crystal & system & theory & remark & N-N distance (bond that the reaction breaks) [Å] & N-N Mayer bond order (bond that the reaction breaks) & Ni-N distance (shorter bond that the reaction forms) [Å] & Ni-N Mayer bond order (shorter bond that the reaction forms) & Ni-N distance (longer bond that the reaction forms) [Å] & Ni-N Mayer bond order (longer bond that the reaction forms) \\
\hline
first-order saddle point along the gas-phase oxidative-addition pathway from NiCl2 + N2H4 to Ni(NH2)2Cl2 & S = 1 pathway, step 2 of 2 & ωB97X-D3(BJ) & spin-contaminated & 2.49 & 0.11 & 1.96 & 0.52 & 2.02 & 0.45 \\